Simulation summary

| crystal | symmetry | functional | result |
|---|---|---|---|
| orthorhombic SnInHf₄ | Cmmm, #65 | DFT (r2SCAN) | unscreened Drude ħω_p 3.82 eV; lowest bare plasma energy over all polarisations 3.06 eV; lowest plasmon energy 15.47 eV; negative of the ratio of the real to the imaginary part of the permittivity at 633 nm 0.00; αs (opaque sample) 44 %; luminous transmittance T_lum for a 10 nm thin film 20 % |
| hexagonal Ni₅Cr | P6̄2m, #189 | DFT (r2SCAN) | unscreened Drude ħω_p 3.18 eV; lowest bare plasma energy over all polarisations 2.84 eV; negative of the ratio of the real to the imaginary part of the permittivity at 633 nm 0.49; αs (opaque sample) 32 %; luminous transmittance T_lum for a 10 nm thin film 20 %; spectral extent of optical hyperbolicity 0.00 eV |